Simulation summary

* ordered KAuSe₀.₂₅S₁.₇₅ (Imm2, #44): SCAN (remark: doubtful: it includes the strain energy of another functional's geometry) energy of mixing from KAuSe2 and KAuS2 in the P4/mbm structure 2.538 meV/atom